compound, system, theory, remark, stable charge state q for all Fermi levels in the 4H-SiC gap [e]
C_Si defect near the polar-face SiO2/4H-SiC interface, "6.4 Å from the SiO2/4H-SiC(000-1) C-face interface (interface 2), on the 4H-SiC side", TASK, one site in one model; shallow levels aren't counted, 0.00